GaSnO$_2$ (gallium tin oxide) (P6$_3$/mmc) / r2SCAN+rVV10 / net magnetic moment μ: 0.0 μB per atom
Mg$_3$Sc$_2$N$_4$ (magnesium scandium nitride) (P$\bar{3}$m1) / r²SCAN / net magnetic moment μ: 0.0 μB per atom
ZnWN2 (R3m) / r²SCAN / net magnetic moment μ: 0.0 μB per atom
FeIr$_2$Be intermetallic (Fm$\bar{3}$m) / r²SCAN / net magnetic moment μ: 1.0 μB per atom
YAu$_3$O$_3$ (yttrium gold oxide) (C2) / r²SCAN / net magnetic moment μ: 0.0 μB per atom
Sc2GeTe (R-3m) / r²SCAN / net magnetic moment μ: 0.0 μB per atom
Ta3Bi5 (P21/m) / r2SCAN+rVV10 / net magnetic moment μ: 0.0 μB per atom
CrMoF7 (C2) / HSE06+D3 / net magnetic moment μ: 0.0 μB per atom
La2Si2O7 (C2/m) / HSE / net magnetic moment μ: 0.0 μB per atom
wurtzite silver(I) bromide / r²SCAN / net magnetic moment μ: 0.0 μB per atom
Hf$_2$WO$_7$ (hafnium tungsten oxide) (P4/nmm) / r2SCAN+rVV10 / net magnetic moment μ: 0.0 μB per atom
ZnNiRhO$_4$ (zinc nickel rhodium oxide) (Imma) / r2SCAN+U / net magnetic moment μ: 0.1 μB per atom
Sc$_2$HfSi (scandium hafnium silicide) (P4$_2$/n) / r²SCAN (remark: the magnetic order is undecided) / net magnetic moment μ: 0.1 μB per atom
KCu$_2$As (potassium copper arsenide) (I4$_1$/amd) / r2SCAN+rVV10 / net magnetic moment μ: 0.0 μB per atom
RbPd$_2$F$_6$ (rubidium palladium fluoride) (Fd$\bar{3}$m) / r²SCAN / net magnetic moment μ: 0.3 μB per atom
AlMoO3(PO4) (P213) / r2SCAN+rVV10 / net magnetic moment μ: 0.0 μB per atom
zinc orthogermanate (I$\bar{4}$2d) / r2SCAN+U / net magnetic moment μ: 0.0 μB per atom
PdGeTeO$_6$ (P312) / r²SCAN / net magnetic moment μ: 0.0 μB per atom
YTa3N6 (P21/c) / r²SCAN / net magnetic moment μ: 0.0 μB per atom
Ta$_5$Ni$_2$C$_5$ (tantalum nickel carbide) (I4/mmm) / r²SCAN / net magnetic moment μ: 0.0 μB per atom
Cu$_2$TaIr$_3$S$_8$ (copper tantalum iridium sulfide) (I$\bar{4}$2m) / HSE / net magnetic moment μ: 0.0 μB per atom
chalcopyrite copper iron disulfide / r²SCAN / net magnetic moment μ: 0.0 μB per atom
YGaO$_2$ (yttrium gallium oxide) (R$\bar{3}$m) / r2SCAN+rVV10 / net magnetic moment μ: 0.0 μB per atom
BiGaO$_2$ (bismuth gallium oxide) (Ibam) / r2SCAN+rVV10 / net magnetic moment μ: 0.0 μB per atom
Y$_2$Rh$_3$AuHg$_2$ intermetallic (P$\bar{4}$m2) / r2SCAN+rVV10 / net magnetic moment μ: 0.0 μB per atom
V4BS8 (F-43m) / r²SCAN / net magnetic moment μ: 0.4 μB per atom
V$_6$SiB (Pmc2$_1$) / r²SCAN / net magnetic moment μ: 0.0 μB per atom
TaVRu$_2$ intermetallic (I4/mmm) / GGA-PBEsol / net magnetic moment μ: 0.0 μB per atom
BeGeW2Te6 (P-1) / r2SCAN+rVV10 / net magnetic moment μ: 0.0 μB per atom
Sr2RuO5 (P4/nmm) / r²SCAN / net magnetic moment μ: 0.0 μB per atom
wurtsalt ZrZnN$_2$ / r²SCAN / net magnetic moment μ: 0.0 μB per atom
BaMnO$_2$ (barium manganese oxide) (Imma) / r²SCAN / net magnetic moment μ: 0.0 μB per atom